Computed values

Crystal & Symmetry & Case & Functional & Remark & Result \\
\hline
La$_2$AgMg & Amm2 & at the lattice parameters of Sr$_2$AgMg & LDA+U & - & density of states within about 0.2 eV of the Fermi level 1.847 states/eV per atom; mean Fermi velocity 1.703 10⁵ m/s \\
CdGaSn$_2$ & P4/mmm & - & DFT-LDA & doubtful & density of states within about 0.2 eV of the Fermi level 0.444 states/eV per atom; mean Fermi velocity 10.95 10⁵ m/s \\
YFeO$_3$ & R$\bar{3}$c & at the lattice parameters of LaFeO$_3$ & GGA-PBEsol & - & density of states within about 0.2 eV of the Fermi level 0.676 states/eV per atom; spin polarisation near the Fermi level -65.68 %; largest spin moment on one atom 2.612 μB \\
Lu$_3$GeSe$_2$ & Immm & - & GGA-PBEsol & - & density of states within about 0.2 eV of the Fermi level 0.257 states/eV per atom; shear modulus (Hill average) 53.89 GPa; Young's modulus (Hill average) 132.7 GPa; Poisson's ratio (Hill average) 0.231; longitudinal speed of sound in a polycrystal 4.032 km/s; transverse speed of sound in a polycrystal 2.384 km/s \\
SrRhGa & P4/nmm & +1.5% biaxial strain in the (001) plane, other dimensions held & r²SCAN+SOC & - & density of states within about 0.2 eV of the Fermi level 0.225 states/eV per atom; energy relative to the unstrained cell 4.699 meV/atom; mean in-plane stress, positive in tension 2.203 GPa \\
TaZr$_2$CN$_2$ & I4mm & - & rMS-RPBEl & - & density of states within about 0.2 eV of the Fermi level 0.283 states/eV per atom \\
NbVW2 & Cmmm & - & DFT-LDA & - & density of states within about 0.2 eV of the Fermi level 0.708 states/eV per atom; mean Fermi velocity 5.424 10⁵ m/s \\
ordered Hg$_{0.5}$Zn$_{0.5}$PbBi$_2$ & I$\bar{4}$ & - & HSE12s & - & density of states within about 0.2 eV of the Fermi level 0.134 states/eV per atom \\
T′-La$_2$CuO$_4$ & I4/mmm & (110) in-plane biaxial strain of +3%, no out-of-plane cell relaxation & GGA-PBEsol & - & density of states within about 0.2 eV of the Fermi level 0.124 states/eV per atom; energy relative to the unstrained cell 24.08 meV/atom; mean in-plane stress, positive in tension 8.589 GPa \\
ε-Ti$_2$N & P4$_2$/mnm & -3% equibiaxial strain in (110) & HSE06 hybrid DFT & - & density of states within about 0.2 eV of the Fermi level 0.327 states/eV per atom; energy relative to the unstrained cell 38.80 meV/atom; mean in-plane stress, positive in tension -18.37 GPa \\
TaBTe & R$\bar{3}$m & - & BEEF-vdW & - & density of states within about 0.2 eV of the Fermi level 0.168 states/eV per atom \\
V2Al & Cmcm & +1% biaxial strain in the (010) plane & vdW-DF-cx & - & density of states within about 0.2 eV of the Fermi level 0.915 states/eV per atom \\
In2SnBi2 & C2/m & - & optB86b-vdW & doubtful & density of states within about 0.2 eV of the Fermi level 0.447 states/eV per atom \\
α-VIr & - & -1.5% strain applied along the [100] axis & GGA-PBEsol & doubtful: the average over energy may be far from the value at the Fermi level itself, and can even change the other way & density of states within about 0.2 eV of the Fermi level 0.665 states/eV per atom \\
Zr$_3$Te$_2$ & I4/mmm & - & HSE06+D3(BJ) & - & density of states within about 0.2 eV of the Fermi level 0.327 states/eV per atom \\
Co$_4$CuAgAl$_2$ & Cmmm & +4.5% equibiaxial strain in (001) & optB88-vdW & - & density of states within about 0.2 eV of the Fermi level 1.239 states/eV per atom; spin polarisation near the Fermi level -72.40 %; largest spin moment on one atom 1.127 μB; energy relative to the unstrained cell 26.80 meV/atom; mean in-plane stress, positive in tension 7.538 GPa \\